| compound | space group | system | functional | remark | result |
|---|---|---|---|---|---|
| H2O* → OH* + H* on the N-terminated ε-TaN(10-11) surface | - | - | harmonic transition-state theory on rev-vdW-DF2 | this method missed its lab check on barriers | log10 kf(200 °C) in s⁻¹ 11.7; log10 kf(300 °C) in s⁻¹ 11.8; log10 kf(400 °C) in s⁻¹ 11.9; log10 of the reverse rate constant in s⁻¹ at 300 °C, per site at unit coverages -4.1; log10 of the reactive sticking coefficient at 300 °C 0.0 |
| surface-bound N2 on silicon-terminated C54-TiSi2(111) | - | - | optB88-vdW//rev-vdW-DF2 | the same calculation in rev-vdW-DF2 missed its lab check | adsorption energy ΔE_ads (exothermic negative) -0.35 eV; E_f (vs. NH3(g), H2(g)) 1.20 eV |
| B32 LiCd | - | r2SCAN-relaxed structure | GGA-PBEsol | - | average Fermi velocity 10.8 ×10⁵ m/s |
| one added water molecule (whole or as two hydroxyls) in amorphous In-Ga-Zn oxide (In:Ga:Zn = 4:1:1) | - | at a site beside a void where it rests at charge 0 as two hydroxyls, with O bonded to Zn at 2.08 Å, In at 2.26 Å, In at 2.26 Å, and O bonded to In at 2.09 Å, In at 2.17 Å | HSE | a learned potential made the glass; not checked against measurements, and a related check on crystals missed; one site in one model | E(2 OH) − E(intact molecule) -0.44 eV |
| Al3Sc | Pm-3m | randomly placed interstitial C atoms, 5.8 per 100 lattice sites | GGA-PBEsol | - | RMS atomic displacement from lattice sites 0.07 Å; largest principal strain against the perfect crystal at equal volume (in any cell, uncertain by up to 2 points) 0.4 %; mean number of aluminum neighbours around an interstitial 4; mean number of scandium neighbours around an interstitial 2 |
| gas-phase dissociative electron attachment e⁻ + Te(OH)(OEt) → Te(OH)⁻ + OEt | - | - | B2GP-PLYP-D3(BJ)//ωB97X-D3(BJ) | not checked against measurements; a structure keeps a stray imaginary mode | thermodynamic threshold energy at 0 K 0.64 eV |
| pseudomorphic Co overlayer on Al(100) | - | θ = 2 ML | r2SCAN+rVV10 | - | work function 4.04 eV; min. distance, first deposited layer to substrate aluminum atoms 2.53 Å; magnitude of the Hirshfeld spin population N↑ − N↓ per atom in the top layer 2.08 Bohr magnetons; Ed − EF of the surface layer -1.89 eV |
| orthorhombic HfO2 | Pca21 | Au at an interstitial site | HSE | a lower state may be missing; spin-orbit coupling matters here, and is left out; the carriers may be the host's own; less sure for a partly filled d or f shell; the host's gap may be too narrow; this method missed its lab check | transition level ε(+1/+3) measured from the VBM 1.68 eV; transition level ε(+1/+3) measured down from the CBM 4.40 eV; transition level ε(-1/+1) measured from the VBM 3.50 eV; transition level ε(-1/+1) measured down from the CBM 2.58 eV |
| wurtzite GaN | P63mc | Sb on the N site, global-minimum configuration found for each charge state | DD-r2SCAN | not checked against measurements | relaxation volume of the defect with charge 0 24.0 Å3; formation energy sensitivity to equibiaxial tensile strain in the (001) plane for the defect with charge 0, ∂E_form/∂ε -462 meV/%; strain coefficient of the formation energy for uniaxial stress along [100], tension positive, charge state q = 0 -156 meV/% |
| Si(100)-(2×1), with one OH and one H on each dimer, and every OH on the same side of the row | - | etch step (*Si)2(*SiH)Si(OH) + HF(g) + H2O(g) → (*Si)2(*SiH)SiF + H2O(g) + H2O(g) (HF replacing OH, with H2O as the proton's relay), 1.18 nm² cell | transition-state theory on ωB97M-V//r2SCAN+rVV10 with a CCSD(T) cluster correction | r2SCAN+rVV10 missed its lab check on barriers; a higher saddle may lie on the way; the products lie above the transition state | log10 of the rate constant (s⁻¹) from the adsorbed state at 25 °C -3.4; log10 of the rate constant (s⁻¹) from the adsorbed state at 250 °C 3.0; log10 of the rate constant (s⁻¹) from the adsorbed state at 600 °C 6.3 |
| a-InGaZnO4 at a low density of 5.53 g/cm³ | - | O atom (bonded to 1 In, 1 Ga and 2 Zn; to 2 In, 1 Ga and 1 Zn without the defect; 3.43 Å from the defect) at an O vacancy (charge +2; the missing O was bonded to 1 In, 1 Ga and 1 Zn; nearest metals Ga at 2.0 Å, Zn at 2.1 Å, In at 2.3 Å, Ga at 2.6 Å and Ga at 3.3 Å) | LAK on r2SCAN geometries | such values missed their lab check; a learned potential made the glass; includes a lasting rearrangement of the glass; the sign means little, as η is near 1 | C_Q(¹⁷O) 2.49 MHz |
| amorphous ternary oxide containing gallium and zinc in a mole ratio of 1 to 5 | - | Zn atom (neighbours O at 1.93, 1.94, 1.94 and 2.13 Å; nearest metal Zn at 2.87 Å; 7.24 Å from the defect) at an O vacancy holding one H (charge 0; as H on metal; the missing O was bonded to 1 Ga and 2 Zn; nearest metals Zn at 1.8 Å, Zn at 2.1 Å, Zn at 2.7 Å, Zn at 2.8 Å and Ga at 2.8 Å) | LAK on r2SCAN geometries | a learned potential made the glass; the structure isn't a minimum in HSE06; this form is never the stable one in HSE06 | Ns↑ − Ns↓ in the atom's PAW sphere 0.001 electrons; p-orbital spin population in the atom's PAW sphere 0.003 electrons; d spin density integrated over the atom's PAW sphere 0.003 electrons |
| the reaction cyclo[CH(O)CHCHCHCH]* → cyclo[CCHCH(O)CHCH]* + H* on Ru(10-11) | - | - | optB88-vdW//rev-vdW-DF2 | not checked against measurements | ΔEr (each adsorbed species calculated separately) 0.06 eV |
| CH3Cl on N/Ti-terminated TiN(100) | - | - | RPBE//rev-vdW-DF2 | the same calculation in rev-vdW-DF2 missed its lab check | adsorption energy ΔE_ads (exothermic negative) 0.11 eV; formation energy taking CH4(g), HCl(g) and H2(g) as reference states 1.04 eV |
| diffusion of the Al vacancy along the coincidence interface of Al3Sc(111) with Ru(0001) | - | 3:13 interface supercell, azimuthal rotation 16.1°, misfit strain of 2.7% and 2.7% taken up by Ru | r²SCAN | this method missed its lab check; an idealized interface | ΔEm ([10-1]) 0.71 eV; ΔEm ([-12-1]) 0.71 eV; migration barrier along the easiest direction, referenced to bulk -0.35 eV; migration barrier in the easiest direction minus the bulk's, plus the segregation energy -0.38 eV |
| gaseous RuI2(CO)2 | - | name: dicarbonyldiiodoruthenium | CCSD(T)//ωB97X-D3(BJ) | not checked against measurements; probably a little low, as the bonds to iodine come out too short | EA_vert 2.30 eV; vertical detachment energy (VDE) of the anion 4.19 eV |
| aqueous cleavage of the Si-H bond of SiH(SiH3)2-H (a cluster model of silicon) by water (helped by ethylenediamine) | - | 3 extra explicit H2O, [etchant] = 1 M, associative pathway | PBE0-D3(BJ)/SMD//B3LYP-D4 | this method missed its lab check; the change with temperature is unreliable | log₁₀(k_TST/s⁻¹) per bond (80 °C, [etchant] = 1 M) 0.7 |
| [Hg(C3H4N2)(H2O)5]²⁺(aq) | - | distorted octahedral, singlet, ligand bound by 1 ring N, protonated at ring N; ligand, in any protonation state: imidazole | ωB97M-V/SMD//B3LYP-D4 with no outer waters | - | highest occupied orbital eigenvalue εH -9.608 eV; lowest unoccupied MO energy (orbital may be spatially diffuse) 0.014 eV; ΔG_solv (implicit solvent) -796.7 kJ mol⁻¹; dipole moment relative to the centre of mass 2.48 D |
| reaction NH* + O* → OH* + N* on Si-terminated hexagonal MoSi2(10-11) | - | - | rev-vdW-DF2 | - | N-H bond length in the transition state (breaking bond) 1.49 Å; dTS(H-O), forming bond 1.12 Å; rigid-slab imaginary frequency at the first-order saddle point, given as a positive number 871 cm⁻¹; net adsorbate charge at the transition state from Bader analysis -2.74 e; E_ZPE(TS) − E_ZPE(IS) -0.14 eV |
| gaseous MoEt | - | name: ethylmolybdenum | PBE0-D3(BJ)//ωB97X-D3(BJ) | not checked against measurements | vertical ionization potential 7.15 eV; adiabatic ionisation energy to the rearranged cation 6.65 eV; EA_vert 0.31 eV; AEA 0.33 eV; vertical detachment energy (VDE) of the anion 0.33 eV |
| P at the Ir(111)/TiN(111) coincidence interface with N-terminated TiN | - | A = 1.02 nm² per solute, coincidence lattice of 16:13 surface meshes, azimuthal rotation 13.9°, TiN strained by 0.8% and 0.8% | r²SCAN | not checked against measurements; an idealized interface, with no sites tried inside the TiN | E_seg,min (from a bulk Ir substitutional site, negative if bound) -2.63 eV |
| anatase cell of 8 TiO2 units in which vanadium replaces 1 of the titanium atoms and nitrogen replaces 1 of the oxygen atoms | - | stress-free Cm phase, most stable arrangement tested, ideal anatase frame with a ≤ b | DFT-LDA | not checked against measurements; includes local shifts around the defects | average a-axis polar displacement of titanium atoms 0.000 Å; mean Ti polar displacement ⟨ub⟩ 0.003 Å; mean Ti polar displacement along the c axis 0.002 Å; ionic polarisation using formal charges 8.7 μC/cm² |
| *WCl6 + *Al → *WCl5 + *AlCl on W(110) | - | - | rev-vdW-DF2 | the saddle is mainly another motion than the bond's breaking; further bonds break past the saddle | W-Cl bond length in the transition state (breaking bond) 2.28 Å; dTS(Cl-Al), forming bond 6.18 Å; rigid-slab imaginary frequency at the first-order saddle point, given as a positive number 37 cm⁻¹; net adsorbate charge at the transition state from Bader analysis -0.52 e; E_ZPE(TS) − E_ZPE(IS) -0.01 eV |
| gaseous SnH2(OH2)⁻ | - | doublet, in loosely held pieces, anion of: aquadihydridotin | ωB97X-D3(BJ) | - | distance between the closest pair of tin and hydrogen atoms 1.807 Å; R_Sn–O 3.818 Å |